Computed values

| Compound | Case | Theory | Intrinsic atomic orbital charge on the central Ge [e] | Intrinsic atomic orbital charge on the leaving Si [e] | Ge-O Wiberg bond order (forming bond) |
|---|---|---|---|---|---|
| fourth transition state in the aqueous oxidation of the Ge-Si bond of Ge(SiH3)F2-SiH3 (a cluster model of SiGe) by HO2⁻ | 3 further explicit waters, etchant at 1 mol/L, multistep oxidation; at this point: Ge-O forms and O-O breaks | ωB97M-V/SMD//B3LYP-D4 | 0.59 | 1.03 | 0.19 |